Simulation summary

Crystal, Space group, Case, Functional, Remark, Result
"aqueous cleavage of the Si-O bond of SiH-O at a corner of the cage Si4O6, whose other corners bear H (a cluster model of hydrogen silsesquioxane) by OH⁻", -, "3 extra explicit H2O, [etchant] = 1 M, associative pathway", ωB97M-V/C-PCM//B3LYP-D4, "this method missed its lab check; the change with temperature is unreliable; rough, as its top isn't a saddle", "log10 of the Eyring rate per bond in s⁻¹ (80 °C, 1 mol/L of etchant) 4.1"
gas-phase ion-pair formation e⁻ + SiCl2(NMe3) → SiCl(NMe3)⁺ + Cl⁻ + e⁻, -, -, PBE0-D3(BJ)//ωB97X-D3(BJ), not checked against measurements, thermochemical threshold energy at 0 K 6.78 eV
AlCl3 adsorbed on bare NiO(100), -, "coverage 0.73 per nm², intact", rev-vdW-DF2//r2SCAN+rVV10, not checked against measurements; no Hubbard U, adsorption energy (against half a free Al2Cl6 molecule) -2.09 eV
amorphous-phase InGaZnO4, -, "Zn atom (neighbours O at 1.91, 2.01, 2.07 and 2.34 Å; nearest metal Ga at 2.98 Å; 2.04 Å from the defect) at an O vacancy (charge +2; the missing O was bonded to 1 In, 1 Ga and 1 Zn; nearest metals Zn at 2.0 Å, Ga at 2.3 Å, In at 2.5 Å, Ga at 3.1 Å and Ga at 3.3 Å)", HSE06 on r2SCAN geometries, such values missed their lab check; a learned potential made the glass, quadrupole coupling C_Q of ⁶⁷Zn 39.9 MHz; field-gradient asymmetry η 0.15
clean (110) surface of molybdenum, -, "reaction Hf(MeCp)2Me(OMe) → Hf(MeCp)2(OMe)* + Me* (Hf(MeCp)2Me(OMe) = methoxo(methyl)bis(methylcyclopentadienyl)hafnium), 1.12 nm² periodic slab, gas held at 10 Pa", transition-state theory on optB88-vdW//r2SCAN+rVV10, r2SCAN+rVV10 missed its lab check on sticking probabilities; crowded by its periodic images; the adsorbed molecule has a nearly broken bond; with estimated vibrations, "log10 of the net rate per site in s⁻¹, ignoring competing reactions (150 °C) 1.8; log10 of the net rate per site in s⁻¹, ignoring competing reactions (250 °C) 3.6; log10 of the net rate per site in s⁻¹, ignoring competing reactions (350 °C) 4.0; log10 of the net rate per site in s⁻¹, ignoring competing reactions (450 °C) 4.0"
α-quartz silicon dioxide, "P3221, #154", "Te-on-O substitution, charge 0, atom: O with 2 Si at 1.61 to 1.62 Å, 4.9 Å from the defect", r2SCAN ΔSCF, such values missed their lab check, core-level O 1s binding-energy shift (relative to the perfect crystal) -0.18 eV; initial-state part of the O 1s shift (relative to the perfect crystal) -0.16 eV; final-state (screening) part of the O 1s shift (relative to the perfect crystal) -0.02 eV
GaN (gallium(III) nitride), -, vanadium-on-Ga substitution, HSE06 hybrid DFT, less sure for a partly filled d or f shell; the host's gap may be too narrow; this method missed its lab check, transition level above valence band (+2/+1) 1.00 eV; transition level below conduction band (+2/+1) 2.22 eV; transition level above valence band (+1/0) 1.71 eV; transition level below conduction band (+1/0) 1.50 eV
amorphous Al2O3 film surface with an areal OH density of 7.2/nm², -, "reaction O-H* + AlMe2(OiPr) → O-AlMe2* + iPrOH (AlMe2(OiPr) = isopropoxodimethylaluminium) at a full inhibitor layer of bis(dimethylamino)dimethylsilane (bound by SiMe2(NMe2)2 + H* → SiC4H12N* + C2H7N; 1.8 per nm²), 1.11 nm² periodic slab, gas held at 10 Pa", transition-state theory on ωB97M-V//r2SCAN+rVV10, not checked against measurements; one patch of a glass that a learned potential made; the slab has a lower form; with estimated vibrations, log10 of the rate constant of the reaction from the adsorbed state in s⁻¹ (250 °C) 0.0